compound & symmetry & theory & formation energy [eV/atom] \\
\hline
RbYZnS₃ & Cmcm & r2SCAN+rVV10 & -1.77 \\